Compound; Symmetry; System; Theory; Remark; Result
AgBiAsI; R3m; -; hybrid DFT (HSE06); -; "calculated maximum gap around the Fermi energy 0.517 eV; calculated gap between the highest occupied and lowest unoccupied levels 0.517 eV"
CdCl2-type NiI₂; -; 2D form, 2-layer slab; DFT-LDA; not the ground state; maximum site-projected spin moment 1.165 μB
Pd₄ZnAl(100) surface; Pmn2₁; 6.1 Å thick film; DFT (PBE); -; WF 4.5 eV
zinc-blende AlP; F-43m; -; LAK; -; volume 21 Å³/atom